DFT results

## Cs$_2$Rb$_3$KTa$_2$O$_8$ (space group P1)
PBE0 results
magnetic moment: 0.00 μB/atom